Computed values

When ordered Sn0.125Si0.375Ge0.5 in R3m is calculated with HISS+SOC, the calculated smallest direct gap is 0.549 eV. When Ge3S3Se2Te in P3m1 is calculated with DFT (LDA), the volume is 21.0 Å³ per atom. When Mo4Si2CN in P-3m1 (on the lattice of Ti4Si2CN) is calculated with DFT-HSE06, the calculated band gap is 0.00 eV. When PdNiGeSi in Pmc21 is calculated with OFR2, the volume is 13.9 Å³ per atom. We ran HSE06+D3(BJ) on PdNiTe4 in P2/m (+4.5% shear strain between [001] and [010]) and found that its lowest optical phonon at the zone centre (negative if imaginary) is 76.57 cm⁻¹. We ran AM05 on Cd2GeO4 in I-42m and found that its formation energy is -1.27 eV per atom. When BeZn2CdTe4 in P-42m is calculated with AM05, the mean electronic relative permittivity is 8.471 and the long-wavelength refractive index (mean over directions) is 2.910. We ran rVV10 on GeBi2S4 in R-3m and found that its formation energy is -0.46 eV per atom. When Na2TiTeO6 in R3 is calculated with RPA@r²SCAN, the formation energy is -2.12 eV per atom. When VAu3 in P4/mmm is calculated with DFT-r2SCAN (remark: not the ground state; doubtful), the volume is 16.4 Å³ per atom. When rock-salt NbC in Fm-3m (+1.5% uniaxial strain along [111]) is calculated with DFT-PBEsol (remark: without LO-TO splitting), the highest zone-center phonon is 534 cm⁻¹. In the lab, unstrained NbC (Fm-3m) shows a zone-centre TO phonon of 17 THz, or 567 cm⁻¹ (zone-centre optical mode, TO and LO not distinguished). We ran DFT-HSE06 on CaF2-type PtAl2 (-2.4% uniaxial strain along [001]) (remark: without LO-TO splitting) and found that its highest zone-center phonon is 320 cm⁻¹.